Computed values

clean GaAs(110) surface, reaction SiH4(g) → SiH3* + H* (dissociative adsorption; SiH3 goes to the As atom and H to the Ga atom) at two bonded surface atoms (bare Ga and bare As), periodic surface cell, 1.35 nm² by rev-vdW-DF2//r2SCAN+rVV10 (remark: r2SCAN+rVV10 missed its lab check on barriers; a lower path may exist) → ΔE‡ (from the adsorbed state) 1.22 eV, apparent activation energy (TS relative to the separated reactants) 0.93 eV, energy barrier of the reverse step 1.43 eV, overall barrier height, largest energy difference between any state and a later, higher one 1.22 eV
SiH₂FBr⁻(g) → SiH₂Br⁻(g) + F(g) by ωB97M-V//ωB97X-D3(BJ) (remark: not checked against measurements) → ΔE_diss(0 K) 4.53 eV
an isolated pair of neutral S and Ba atoms, lowest electronic state found, head-on collision, by centre-of-mass energy by scalar-relativistic Hartree-Fock (remark: not checked against measurements) → r_min(E = 1000 eV) 0.587 Å, r_min(E = 3000 eV) 0.3949 Å
polar orthorhombic Pca2₁ HfO₂ with an O vacancy at the 180° domain wall on (110), with the tetragonal pattern reversed and the polar layers in register, charge +2, defect at (0.25, 0.75, 0.25) of the non-polar parent's cell, 3-fold O site, one defect per 73 Å² of wall, wall moving with oxygen crossing the cation plane by LDA on r2SCAN+rVV10 geometries (remark: not checked against measurements; depends on the cell's width; uncorrected for its images' field, which can attract the wall) → energy barrier for the domain wall to step through the defect in the easier direction 0.280 eV, ΔE‡ of the domain-wall step through the defect, harder direction 1.185 eV, Ea for domain-wall motion past the defect (overall, easy direction) 1.126 eV, ΔE_barrier for the DW to pass the defect, overall, harder direction 1.185 eV
gas-phase reaction Zr(vinyl)4 → Zr(vinyl)3 + vinyl by ωB97M-V//PBE0-D3(BJ) (remark: not checked against measurements) → bond dissociation enthalpy (BDE) at 298 K 312.2 kJ mol⁻¹, reaction free energy at 298 K and 1 bar 265 kJ mol⁻¹, reaction free energy at 500 K and 1 bar 229 kJ mol⁻¹, reaction free energy at 700 K and 1 bar 194 kJ mol⁻¹
MgO (space group Fm-3m), in shear on (111) along [-1-12], other stresses relaxed by RPBE (remark: not checked against measurements; in r2SCAN an instability sets in before the peak) → critical engineering shear strain at the stress peak 24.5 %
S at the Σ5 (210)[001] symmetric tilt grain boundary in fcc Cu, substituting for Cu, 1.17 solute atoms per nm² by LAK + Landauer transport (remark: the same calculation in r2SCAN missed its lab check on pure metals' clean boundaries; may not be converged) → RA_doped − RA_clean 0.182 fΩ m², resistance-area product 0.328 fΩ m², mean reflection coefficient for electrons 27.5 %, ballistic Landauer conductance per unit area 0.8371 ×10¹⁵ S/m²
the reaction CH3CH2I* → CH2CH2I* + H* on Rh(111) by RPBE//rev-vdW-DF2 (remark: a reactant or product has no intact minimum; further bonds break past the saddle) → forward activation barrier from the adsorbed reactant 0.26 eV, transition-state energy relative to the gas-phase reactant -0.06 eV
monoclinic ZrO2 (space group P21/c), C on O's site next to a vacancy of O, charge -1, spin 1/2, on the O site with 4 Zr at a mean 2.21 Å and the O site with 3 Zr at a mean 2.09 Å, about C1 symmetry, nucleus: Zr with 5 O at 2.11 to 2.20 Å and 1 C at 2.12 Å, 4.15 Å from the atom with the most spin by DD-PBE0 on HSE06 geometries → net unpaired spin inside the atomic Voronoi polyhedron 0.155 electrons
a-In₂O₃, O atom (bonded to 3 In; 3.43 Å from the defect) at an O vacancy holding two H (charge +2; as one H on metal and a hydroxyl; the missing O was bonded to 4 In; nearest metals In at 1.9 Å, In at 2.2 Å, In at 2.3 Å, In at 2.5 Å and In at 3.7 Å) by HSE06 on r2SCAN geometries (remark: such values missed their lab check; a learned potential made the glass) → electric quadrupole coupling constant C_Q of the O-17 nucleus 5.22 MHz
one Cl-for-Al substitution 4.7 Å deep in θ-CuAl2(001) with Al termination by RPBE on rescaled rev-vdW-DF2 geometries (remark: the same calculation in rev-vdW-DF2 missed its lab check on pure metals) → energy to replace one aluminum atom with chlorine, referred to gaseous HCl less half a molecule of H₂ and to solid aluminum 2.21 eV
Lu-doped wurtzite AlN with Lu on 8.33% of cation sites, (0001) thin film under 0% biaxial strain, one quasirandom Al₄₄Lu₄N₄₈ supercell by LDA (remark: the same calculation in r2SCAN+rVV10 missed its lab check) → high-frequency relative permittivity ε∞ perpendicular to c 4.71, out-of-plane optical dielectric constant (parallel to c) 4.93